{"formula": "monoclinic hafnia", "sg": "#14", "case": "defect pair of carbon substituting for oxygen and niobium substituting for hafnium, charge +2, spin 1/2, on the O site with 3 Hf at a mean 2.08 Å, about C1 symmetry, nucleus: O with 1 Nb at 2.13 Å and 3 Hf at 2.13 to 2.33 Å, 2.76 Å from the atom with the most spin", "xc": "HSE06", "¹⁷O isotropic hyperfine coupling constant [MHz]": -6.00, "¹⁷O anisotropic hfi parameter (A∥ − a)/2 [MHz]": -2.80, "oxygen-17 quadrupole coupling constant (QCC) [MHz]": 1.14, "ηQ": 0.86, "Voronoi atomic spin population ρ [electrons]": 0.018, "spin-up minus spin-down s occupation in the atom's PAW sphere [electrons]": 0.001}
{"formula": "monoclinic zirconium dioxide", "case": "chromium substituting for zirconium, charge -1, spin 3/2, about C1 symmetry, nucleus: O with 1 Cr at 1.93 Å and 2 Zr at 2.02 to 2.14 Å, 1.93 Å from the atom with the most spin", "xc": "PBEsol on HSE06 geometries", "¹⁷O isotropic hyperfine coupling constant [MHz]": 3.23, "¹⁷O anisotropic hfi parameter (A∥ − a)/2 [MHz]": 1.83, "oxygen-17 quadrupole coupling constant (QCC) [MHz]": -1.90, "Voronoi atomic spin population ρ [electrons]": 0.035}
{"formula": "corundum (aluminum oxide)", "case": "osmium substituting for aluminum, charge +1, spin 1, about C1 symmetry, nucleus: O with 3 Al at 1.85 to 2.00 Å and 1 Os at 1.99 Å, 1.99 Å from the atom with the most spin", "xc": "r²SCAN on HSE06 geometries", "remark": "not fully relaxed; in a test radical the isotropic part was over 25% off the all-electron value", "¹⁷O isotropic hyperfine coupling constant [MHz]": -5.23, "¹⁷O anisotropic hfi parameter (A∥ − a)/2 [MHz]": -4.91}